| Formula | System | Theory | Remark | Result |
|---|---|---|---|---|
| transition state of the gas-phase oxidative addition Ir(EtCp) + H2O → IrH(EtCp)(OH) | on the triplet surface | ωB97X-D3(BJ) | - | O-H distance (breaking bond) 1.33 Å; O-H Mayer bond order (breaking bond) 0.38; Ir-O distance (forming bond) 2.08 Å; Ir-O Mayer bond order (forming bond) 0.58; Ir-H distance (forming bond) 1.68 Å; Ir-H Mayer bond order (forming bond) 0.60 |
| imidazole adsorbed on bare Mo(110) | molecular adsorption, coverage 0.89 nm⁻² | r2SCAN+rVV10 | - | shortest bond from adsorbate N to surface Mo 2.16 Å; shortest bond from adsorbate C to surface Mo 2.14 Å; largest change in C-N bond length on adsorption 0.143 Å; largest change in C-C bond length on adsorption 0.093 Å; largest change in C-H bond length on adsorption 0.018 Å |
| coherent epitaxial Re layer on a one-monolayer-thick WSe2 sheet | 1 atomic layer | r2SCAN+rVV10 | a form with a torn or sheared substrate is lower | work function 5.37 eV; shortest distance from the first layer to substrate Se 2.48 Å; Bader charge per atom of the first layer 0.26 e; magnitude of the top layer's Hirshfeld spin moment per atom 1.48 μB; top layer's d-band centre relative to the Fermi level -0.72 eV |
| a-In–Ga–Zn–O with cation ratio In:Ga:Zn = 2:1:3 | Zn atom (neighbours O at 1.89, 1.89 and 1.94 Å; nearest metal Zn at 2.94 Å; 2.18 Å from the defect) at an O vacancy (charge +1; the missing O was bonded to 1 In, 1 Ga and 1 Zn; nearest metals Ga at 2.0 Å, Zn at 2.2 Å, In at 2.3 Å, In at 2.9 Å and Zn at 3.2 Å) | LAK on r2SCAN geometries | a learned potential made the glass; this form is never the stable one in HSE06 | net s spin on the atom (in its PAW sphere) 0.002 electrons; net p spin on the atom (in its PAW sphere) 0.010 electrons; net d spin on the atom (in its PAW sphere) 0.011 electrons |